First-principles data

| formula | system | theory | remark | lg(k_fwd/s⁻¹) at 200 °C | lg(k_fwd/s⁻¹) at 300 °C | lg(k_fwd/s⁻¹) at 400 °C | log₁₀(k_−1/s⁻¹), reverse step, per site with θ = 1 for each reacting adsorbate, T = 300 °C |
|---|---|---|---|---|---|---|---|
| reaction Ru(acac)(CO)2* → Ru(acac)(CO)* + CO* on Ru(10-11) | acac: acetylacetonate | harmonic transition-state theory on rev-vdW-DF2 | this method missed its lab check on barriers; only an estimate, as no saddle converged | 12.3 | 12.4 | 12.5 | 8.4 |